Simulation summary

With r2SCAN+rVV10, we obtain for a C atom (in C8H26N4Zr; bonded to 3 H and N; one of 8 alike) of reacted Zr(NMe2)4 (turned into C8H26N4Zr (with H2 from the slab, on O)) on amorphous SiO₂ with 4.1 OH groups/nm² (adsorbate coverage of 0.69 per nm²) (remark: one small patch, and a learned potential made the glass; the surface is metastable, as it has a lower form; other products may be lower) a length of the shortest carbon–hydrogen bond of 1.09 angstrom, a longest C–H bond length of 1.10 angstrom, a r(C-N) of 1.44 angstrom and a height above the topmost non-hydrogen atom of the adsorbate-free surface of 2.9 angstrom.